Calculated properties

With a mean-field microkinetic model on r2SCAN+rVV10//rev-vdW-DF2 (worse than guessing on published processes), we obtain for CoSi2 thermal ALD with alternating Co2(CO)8 and SiH4 pulses, Co2(CO)8 first, on CoSi2(110) with mixed Co–Si termination (doses: 10 Pa for 2 s then 100 Pa for 10 s, with 5 s purges) (remark: this model missed its lab check; growth from the precursor alone may be false; the model has no sink for the precursor's carbon, so any that stays limits growth; self-limited growth, with solid SiC favoured; the amount may depend on the film's assumed reach) a net Co growth per cycle (100 °C) of 28 atoms/nm² and a net Si growth per cycle (100 °C) of 56 atoms/nm².